DFT results

1. glassy InGaZnO4, Ga atom (bonded to 4 O; 2.75 Å from the defect) at an O vacancy holding one H (charge +1; as H on metal; the missing O was bonded to 1 In, 1 Ga and 1 Zn; nearest metals Zn at 2.0 Å, Ga at 2.0 Å, In at 2.5 Å, Ga at 2.7 Å and Ga at 3.1 Å): LAK on r²SCAN geometries (remark: such values missed their lab check; a learned potential made the glass) nuclear quadrupole coupling constant C_Q of ⁷¹Ga -17.2 MHz